Q: What does DFT (r2SCAN) give for BiPd2Sm (space group No. 225) (remark: 4f moments left out)?
A: The net spin moment is 0.00 μB/atom.

Q: What does DFT (r2SCAN) give for Mo2Li3N4 (space group No. 166)?
A: The shear modulus μ is 105 GPa and the Young's modulus E is 255 GPa.

Task: estimate the r2SCAN+rVV10 result for the (323) face of Cd2MgSb6 (space group No. 98).
Answer: specific surface energy 0.57 J/m²

Q: What does r2SCAN+rVV10 give for Nb2SiTe4 (space group No. 14)?
A: The net spin moment is 0.00 μB/atom.

Task: estimate the HSE06, without spin-orbit coupling result for silicon(IV) sulfide (space group No. 88) (wavelength: 248, thickness: 2000, diameter: 50, bias: 3, gap: HSE06, bands: semilocal).
Answer: computed energy gap of the photodiode's absorbing layer 4.33 eV

Q: What does r2SCAN+rVV10 give for the (001) surface of ZrPo3 (space group P21/m)?
A: The specific surface energy is 0.20 J/m².

Q: What does r2SCAN+rVV10 give for MgSb2Te2Se2 (space group No. 166)?
A: The average volume per atom is 28.2 Å³ per atom.

As measured, V2WO6 (trirutile, P42/mnm) has a density of 6.64 g/cm³ (powder, X-ray density).
Task: estimate the r2SCAN+U result for V2WO6 (space group Pbcn).
Answer: mass density 6.66 g/cc and energy above the lowest-energy combination of other phases 20 meV/atom

Task: estimate the DFT-PBEsol result for CaZn2Al2Ge2 (space group P-3m1).
Answer: e-ph-limited resistivity at room temperature, minimised over current direction 15.72 uOhm cm, resistivity anisotropy ρ_max/ρ_min 60.50, Ziman resistivity ρ_e-ph at T = 77 K 4.18 uOhm cm, temperature coefficient of resistivity (TCR) due to electron-phonon scattering at room temperature 0.358 % per K, electron momentum relaxation time at room temperature (Drude model) 20.8 fs and plasma frequency (PBEsol) 3.17 eV

Task: estimate the DFT (r2SCAN) result for ZnGeAs2 (space group P-4m2) (temperature: 300).
Answer: relative weight of four-phonon processes in the scattering of heat-conducting phonons at room temperature (r2SCAN Boltzmann transport) 9.8 % and r2SCAN BTE mean free path Λ_50 at 50% thermal conductivity accumulation at room temperature 194.9 nm

Task: estimate the hybrid DFT (HSE06) result for YTm3O6 (space group No. 6).
Answer: enthalpy of formation -3.73 eV/atom

Q: What does PBEsol, with the gap widened to HSE06's give for hexagonal antiperovskite BiBa3N (carriers: holes)?
A: The optical dielectric constant ε_∞ with the gap opened to match HSE06 is 10.4 and the static relative permittivity ε_r with the bandgap opened to match HSE06 is 38.3.

Task: estimate the r2SCAN+U result for BaMn2VO8As (space group No. 146).
Answer: average volume per atom 13.4 Å³ per atom

Task: estimate the r2SCANh result for TaAg3Se4 (space group No. 215).
Answer: enthalpy of formation -0.54 eV/atom

Task: estimate the HSE06+D3 result for MgBi2Te4 (space group No. 166).
Answer: average volume per atom 30.2 Å³ per atom

Task: estimate the r2SCAN+rVV10 result for InGeTe2 (space group No. 166).
Answer: B_0 53 GPa